Formula; Symmetry; Case; Theory; Remark; Result
AgCrF7; Pnma; (010) surface, ending in 2 F over AgCrF3, from the bulk band edges; r2SCAN; -; electron affinity 7.6 eV
C14 SrMg2 (10-11) surface; P63/mmc; outermost layer 2 Mg, subsurface Mg and, on the other side, outermost layer Sr, subsurface Sr and Mg; r2SCAN; -; "surface energy γ̄ (mean of top and bottom surfaces) 0.68 J m⁻²; azimuthally averaged mean surface stress (tensile > 0) 0.2 N/m"
orthorhombic YIrSi2 (001) surface; Immm; outermost layer YSi2, subsurface 2 Ir; r2SCAN; -; "Δz of surface Si (positive away from the slab center) -0.28 Å; Δz of surface Y (positive away from the slab center) -0.05 Å"
monoclinic Tl2Au2P2Se6 (110) surface; C2/m; outermost layer Se, subsurface Tl, from the bulk band edges; r2SCAN+rVV10; -; VBM depth below vacuum 5.3 eV
cubic Cu7Ag; Fm-3m; Ag–Cu exchange defect, charge: 0; r2SCAN; -; energy cost of swapping two nearby atoms -0.33 eV
tetragonal MgBeSe2; I-42d; vacant selenium site (Va(Se)); r2SCAN with HSE06 band edges; further charges may be stable; "number of singly occupied orbitals in the +2 charge state 0.00; number of singly occupied orbitals in the +1 charge state 1; number of singly occupied orbitals in the 0 charge state 0.00; number of singly occupied orbitals in the -2 charge state 0.00"
monoclinic CaIn3Bi4 (20-1) surface; C2/m; outermost layer In, subsurface Bi and, on the other side, outermost layer Bi, subsurface In; r2SCAN+rVV10; -; "surface energy γ̄ (mean of top and bottom surfaces) 0.52 J m⁻²; azimuthally averaged mean surface stress (tensile > 0) 0.8 N/m"
hexagonal Cs2Ni3S4; P63/mmc; self-trapped hole (STH); r2SCAN+rVV10; -; "polaron stabilization energy 0.08 eV; height of the level above the top of the valence band 0.31 eV; lattice distortion energy 0.23 eV"
pyrite-type platinum diphosphide; Pa-3; vacant phosphorus site (Va(P)); r2SCAN with HSE06 band edges; -; "ZPL position for hole capture by a center of charge -1 0.89 eV; Franck–Condon shift for hole capture at charge -1 0.04 eV; PL band maximum ħω_max for radiative capture of a VBM hole in charge state -1 0.85 eV; photoluminescence linewidth at 300 K for recombination of a valence-band hole with the defect in charge state -1 0.11 eV"
CuGaOS; P21/c; Cu vacancy; r2SCAN with HSE06 band edges; -; "acceptor level (0/−1) above Ev 0.13 eV; acceptor level (0/−1) below Ec 1.21 eV"
orthorhombic Y2ZnS4; Pnma; zinc-on-yttrium antisite defect (Zn(Y)), on the 4a site, fractional coordinates 0, 0, 0; r2SCAN with HSE06 band edges; -; free-to-bound emission linewidth at 300 K (electron capture in charge state 0) 0.43 eV
monoclinic lutetium orthoniobate (LuNbO4); P2/c; lutetium-on-niobium antisite defect (Lu(Nb)); r2SCAN with HSE06 band edges; -; "zero-phonon transition energy for electron capture by the q = -1 defect 3.67 eV; lattice relaxation energy for electron capture by the -1 charge state 0.91 eV; avg. phonon energy (e⁻ capture at q = -1) 53 meV; lower-bound estimate of the Huang–Rhys parameter S for electron trapping in charge state -1 17.2; configuration-coordinate crossing-point barrier for electron capture by the -1 charge state 2.10 eV; peak emission energy Eem for electron capture at charge -1 (if radiative) 2.76 eV"